BeTe [F-43m, no. 216], under [100] uniaxial tensile stress; RPBE (remark: past the first instability in r2SCAN); tensile Cauchy stress σ at a strain of 45% 22.4 GPa; tensile Cauchy stress σ at a strain of 47.5% 22.3 GPa; tensile Cauchy stress σ at a strain of 50% 22.0 GPa; tensile Cauchy stress σ at a strain of 52.5% 21.5 GPa
Ag substituting for Zr in amorphous Ru50Zr50, unweighted average over sites; PBEsol on r²SCAN geometries (remark: not checked against measurements; a learned potential made the glass; only 1 site gave a value; sites were chosen for an easy hop of the host's atom); impurity–vacancy binding energy with a neighboring V_Zr (positive values mean attraction) -0.03 eV
a-InGaZnO4, O atom (bonded to 1 In and 2 Ga; 3.24 Å from the defect) at interstitial H (charge +1; as a hydroxyl; nearest metals Ga at 2.6 Å, In at 2.7 Å, In at 2.7 Å, Ga at 3.0 Å and Zn at 3.4 Å); LAK on r²SCAN geometries (remark: such values missed their lab check; a learned potential made the glass; includes a lasting rearrangement of the glass); ¹⁷O quadrupole coupling C_Q (eQV_zz/h) 5.58 MHz
layered-hexagonal Al0.75Sc0.25N (constrained flat) with O at a 6.25% anion-site fraction and cation vacancies at a 2.08% cation-site fraction for charge balance, on a wurtzite-phase (0001) template at 0% epitaxial strain, single quasirandom Al35Sc12N45O3 supercell; DFT (PBEsol) (remark: the same calculation in HSE06 missed its lab check); theoretical band gap (counting any defect levels) 1.83 eV
aqueous cleavage of the Si-O bond of Si(OH)-O at a corner of the cube Si8O12, whose other corners bear H (a cluster model of SiO2) by HF, 1 M etchant, 3 more waters treated explicitly, associative channel; PBE0-D3(BJ)/SMD//B3LYP-D4 (remark: this method missed its lab check); ΔG of the reactant complex vs. separated reactants (25 °C) 20.0 kJ mol⁻¹; first transition-state free energy with respect to infinitely separated reactants (silicon–fluorine bond formation and hydrogen transfer, 25 °C) 63.7 kJ mol⁻¹; ΔG(separated reactants → intermediate adduct) at 25 °C 59.4 kJ mol⁻¹; Gibbs free energy of TS2 (Si–O bond cleavage with 2 H transfers) relative to the separated reactants at 25 °C 64.3 kJ mol⁻¹; Gibbs energy ΔG of the post-reactive complex relative to the reactants at infinite separation (25 °C) 8.0 kJ mol⁻¹
amorphous In-Zn oxide (In:Zn = 1:2), Zn atom (bonded to 5 O at 2.02 to 2.19 Å), defect-free, quenched sample 6; r2SCAN meta-GGA (remark: such values missed their lab check; a learned potential made the glass); ⁶⁷Zn quadrupolar coupling constant C_Q 20.5 MHz; η_Q 0.31
bixbyite In2O3 [Ia-3], Cd on In's site, C2-symmetric In site, charge -1, no free-carrier scattering, 1e20 defects/cm³; r²SCAN + T-matrix and Boltzmann transport (remark: this method missed its lab check on dopants that give free carriers); average phonon-defect relaxation rate 1/τ at 0.5 THz, mass mismatch only 6.9e-06 ns⁻¹; average phonon-defect relaxation rate 1/τ at 1 THz, mass mismatch only 0.00011 ns⁻¹; average phonon-defect relaxation rate 1/τ at 1.5 THz, mass mismatch only 0.00061 ns⁻¹; average phonon-defect relaxation rate 1/τ at 2 THz, mass mismatch only 0.0022 ns⁻¹; average phonon-defect relaxation rate 1/τ at 3 THz, mass mismatch only 0.017 ns⁻¹; average phonon-defect relaxation rate 1/τ at 4 THz, mass mismatch only 0.054 ns⁻¹
luzonite Ga3AlAs4 [P-43m], interstitial Li, an ordered alloy; DD-RSH-CAM (remark: a lower state may be missing; this method missed its lab check); highest stable defect charge state 1 e; lowest stable charge state 0.00 e
amorphous indium gallium oxide with an atomic In:Ga ratio of 1:5, Ga atom (bonded to 4 O at 1.79 to 1.89 Å), no defects, quench #4; r2SCAN meta-GGA (remark: such values missed their lab check; a learned potential made the glass); ⁷¹Ga quadrupole coupling constant (C_Q) 19.0 MHz; η_Q 0.52
gadolinium-doped Hf0.75Zr0.25O2 in the polar Pca2_1 phase, Gd on 6.25% of cation sites with compensating V_O on 1.56% of O sites, no applied stress, one SQS realization with cell contents Hf23Zr7Gd2O63; HSE06 hybrid DFT (remark: not checked against measurements; 4f levels left out); theoretical band gap (counting any defect levels) 5.00 eV
H abstraction from adsorbed cyclopentadiene by the Cu(111) surface to form Cp(ads) and H(ads); harmonic transition-state theory on RPBE//rev-vdW-DF2; log10 of the backward rate constant in site⁻¹ s⁻¹ at 300 °C and unit coverages 4.4; log10 of the reactive sticking coefficient at 300 °C -14.9
β-Ga2O3, (Zn_Ga + Fe_Ga) complex, charge -1, spin 5/2, on the Ga site with 4 O at a mean 1.84 Å and the Ga site with 6 O at a mean 2.00 Å, about C1 symmetry, nucleus: Zn with 4 O at 1.92 to 1.96 Å, part of the defect, 3.27 Å from the atom with the most spin; r²SCAN on HSE06 geometries (remark: the isotropic part lacks core polarization); isotropic part of the zinc-67 hyperfine coupling 1.13 MHz; axial hyperfine parameter b(⁶⁷Zn) (where A∥ = a + 2b) 0.33 MHz